Simulation summary

the gas-phase silylation Ti(CH3)Cl3 + SiHCl3 → Ti(SiCl3)(CH3)Cl2 + HCl / r²SCAN-D4//ωB97X-D3(BJ) (remark: not checked against measurements; the saddle lies below the separated products) / enthalpy of activation at 298 K (singlet pathway, from separated reactants): 181.6 kJ mol⁻¹
an O vacancy near the interface of HfO2 on GaN(0001), 3.3 Å into the amorphous HfO2 from interface 1, the Ga face, (0001), of GaN against HfO2, at a site bonded to 4 Hf / TASK (remark: one site in one model; one charge is only metastable; the defect moves or rebonds away from this site; a lower structure may be missing; the same calculation in HSE06 missed its lab check) / (+2/+1) charge transition level above the VBM of GaN: 5.75 eV
β-Ga2O3, complex of carbon at the oxygen position and silicon at the gallium position (C_O–Si_Ga), 0 charge state, on 3-fold oxygen and 4-fold gallium sites, in C1 symmetry / RPBE at r²SCAN's lattice / mean separation of the defect's silicon atom from 3 neighbouring oxygen atoms: 1.681 Å / C–Si bond length at the defect: 1.770 Å
clean Rh(111), N atom (bonded to 3 C and Al) of intact adsorbed AlH3(NMe3), adsorption density 1.01 nm⁻² / r²SCAN on r²SCAN+rVV10 geometries (remark: partly dissociated, with a bond stretched by over 18%) / Bader atomic charge q(N) in the electronic ground state: -1.30 e
free-standing (-111) slab of monoclinic (P21/c) HfO2 with 6 cation layers, clean surfaces, 2 In substituting for Hf and 1 O vacancy per 44 Å² cell, dopants in the subsurface (second) cation layer / r²SCAN+rVV10 (remark: not checked against measurements; includes a move of the O vacancy to the surface) / solution energy per In, taking up bixbyite In2O3 and giving off monoclinic HfO2: 0.735 eV per In / change in E_vac(dopant side) − E_vac(far side) due to doping: -0.82 eV
amorphous InGaZnO4 of low density (5.24 g/cm³), O atom (of a hydroxyl; neighbours In at 2.17 Å (which has 6 O), In at 2.17 Å (6 O); H at 0.973 Å; 0.97 Å from the defect) at interstitial H (charge +1; as a hydroxyl; nearest metals In at 2.4 Å, In at 2.6 Å, Ga at 2.9 Å, Ga at 3.0 Å and Zn at 3.2 Å) / r²SCAN with half a core hole (remark: such values missed their lab check; a learned potential made the glass) / chemical shift of the O K absorption edge onset vs. the same atom with the defect absent: 2.02 eV / O K-edge NEXAFS centroid shift referenced to the same atom without the defect: 1.04 eV
amorphous SiO2 surface with 4.1 OH groups per nm², band of the rock of CH3 bonded to C (mixed with the rock of CH3 bonded to N; one mode per cell) at the reacting site after the step (O)2Hf(NEtMe)2* + H2O → (O)2Hf(NEtMe)(OH)* + HNEtMe (earlier: Hf(NEtMe)4 binds at O-H and loses NEtMe as HNEtMe, then the grafted group loses NEtMe as HNEtMe to another O-H), cell covering 1.5 square nanometres / rev-vdW-DF2 (remark: not checked against measurements; one small patch, and a learned potential made the glass; the product may have lower forms) / integrated IR absorption intensity per cell, polarised along the surface normal: 1.4 km/mol
gas-phase protonolysis TS for Rh(CH2CHCH2)3 + HBr → Rh(CH2CHCH2)2Br + CH3CHCH2, singlet PES / ωB97X-D3(BJ) / Rh···C separation in the bond undergoing cleavage: 2.13 Å / order of the breaking rhodium-carbon bond from Mayer analysis: 1.52 / H···Br separation in the bond undergoing cleavage: 1.76 Å / order of the breaking hydrogen-bromine bond from Mayer analysis: 0.52 / bond-forming Rh···Br distance: 3.81 Å / MBO of the forming Rh–Br bond: 0.07